DFT results

1. Pr5Bi4Te (space group R-3m): r2SCAN, for the best-conducting or the mean polarisation (remark: above a zero of ε1 at 0.71 eV that is too damped to count) lowest plasmon energy for the electric field along the most conductive direction or averaged over directions 12.72 eV
2. SrScPt (space group P4/nmm): r2SCAN, for the best-conducting or the mean polarisation (remark: above a zero of ε1 at 1.16 eV that is too damped to count) lowest plasmon energy for the electric field along the most conductive direction or averaged over directions 10.20 eV
3. La3Pt4 (space group R-3): r2SCAN+D4, for the best-conducting or the mean polarisation (remark: above a zero of ε1 at 1.08 eV that is too damped to count) lowest plasmon energy for the electric field along the most conductive direction or averaged over directions 12.10 eV
4. Ni3GeS (space group Pmc21): r2SCAN+rVV10, for the best-conducting or the mean polarisation (remark: above a zero of ε1 at 1.36 eV that is too damped to count) lowest plasmon energy for the electric field along the most conductive direction or averaged over directions 20.08 eV